formula  symmetry  functional  volume [Å³ per atom]
ZrBrCl  P21/m  r²SCAN+rVV10  25
perovskite KTiO2F  -  r²SCAN  12
Tm3Lu3PtBi2  P-62m  r²SCAN  27
DyAl(BO3)2  C2  r²SCAN+rVV10  10